Simulation summary

## Zn_Al defect near the interface between amorphous Al<sub>2</sub>O<sub>3</sub> and the amorphous In<sub>3</sub>GaZn<sub>2</sub>O<sub>8</sub> beneath it, at a depth of 2.3 Å in amorphous Al<sub>2</sub>O<sub>3</sub> from interface 2, 4-fold coordinated by O
r2SCAN meta-GGA results
remark: one site in one model; one charge is only metastable; the glass itself may hold the carrier; the same calculation in HSE06 missed its lab check
(0/-1) charge transition level above the VBM of amorphous In<sub>3</sub>GaZn<sub>2</sub>O<sub>8</sub>: -0.53 eV

## rutile SnO2 [P42/mnm], Mn on Sn's site, charge +1, spin 2, about C2v symmetry
DD-PBE0 on HSE06 geometries results
combined contribution of all manganese atoms to the net spin magnetisation: 2.95 electrons
combined contribution of all oxygen atoms to the net spin magnetisation: 1.04 electrons
combined contribution of all tin atoms to the net spin magnetisation: 0.01 electrons

## hydroxylated monoclinic HfO<sub>2</sub>(-111) surface (2.3 terminal OH/nm², 2.3 bridging OH/nm²), C atom (in C4H12HfN2; bonded to 3 H and N; one of 4 alike) of the adsorbed product of the step O-H* + O-Hf(NMe2)3* → (O)2Hf(NMe2)2* + HNMe2 (earlier: Hf(NMe2)4 binds at O-H and loses NMe2 as HNMe2), surface coverage 0.76 nm⁻²
r²SCAN ΔSCF on r²SCAN+rVV10 geometries results
remark: not checked against measurements; the product may have lower forms
C 1s core-level shift (CLS) vs. C bonded to 3 H and N in gas-phase TDMAH, averaged over 8 such atoms: -0.46 eV
initial-state part of the C 1s shift relative to C bonded to 3 H and N in gaseous Hf(NMe2)4, a mean over 8 such atoms: 0.36 eV
screening contribution to the C 1s CLS relative to gas-phase TDMAHf (C bonded to 3 H and N, averaged over 8 such atoms): -0.82 eV

## HF-induced Hf–N bond rupture in the oxidized hafnium nitride surface model Hf(OH)<sub>3</sub>-NH<sub>2</sub> under aqueous conditions, microsolvated by 3 extra waters, 1 mol/L etchant, metal binds the entering ligand first
PBE0-D3(BJ)/SMD//B3LYP-D4 results
remark: this method missed its lab check; the change with temperature is unreliable; the metal has fewer neighbors than in many solids, so may react far more easily than its film; the metal may hold too few waters; ωB97M-V's barriers on metals are below measured ones
common logarithm of the transition-state theory (TST) rate per bond per second in 1 molar etchant at 80 °C: 4.1

## Ta-doped Σ19(331)[1-10] symmetric tilt GB of fcc Cu, Cu substitutional site, 2.3 Å off the boundary plane, 1 solute/1.11 nm²
r2SCAN meta-GGA results
remark: this method missed its lab check
segregation energy relative to a substitutional site in bulk Cu (negative = favorable segregation): -0.52 eV

## CuAu-type InGaAs<sub>2</sub>, Be–H defect pair (Be<sub>Ga</sub>–H<sub>i</sub>), In and Ga in alternate (001) planes (the real alloy is mostly random), charge 0, Cs symmetry, local vibrational mode: the 5th highest of 6, a bend or wag of H across its bonds to As and Be
r2SCAN meta-GGA results
remark: the cell may be too small
proportion of the vibrational mode's kinetic energy localised on the hydrogen of the defect: 0.91
proportion of the vibrational mode's kinetic energy localised on the beryllium of the defect: 0.04
squared amplitude of the normalised mass-weighted eigenvector on one As atom at a distance of 1.53 Å from the defect H: 0.03
angle of the mode eigenvector to the crystallographic c axis at the defect's hydrogen atom: 90 degrees

## hexagonal GaN, Cd–In defect pair (Cd<sub>Ga</sub>–In<sub>Ga</sub>), spin-1 center in the +1 charge state, symmetry close to C1
PBEsol on HSE06 geometries results
combined contribution of all cadmium atoms to the net spin magnetisation: 0.06 electrons
combined contribution of all gallium atoms to the net spin magnetisation: 0.01 electrons
combined contribution of all indium atoms to the net spin magnetisation: 0.00 electrons
combined contribution of all nitrogen atoms to the net spin magnetisation: 1.92 electrons

## added Y atom in a-SiBCN (8% H), Fermi level at the middle of the band gap
DD-PBE0 on r²SCAN geometries results
remark: not checked against measurements; the glass is a bond-switching model; the cell was lower at charge 0, which isn't counted; the guest binds to a flaw of the glass in some cells
charge state with the lowest formation energy: 1 e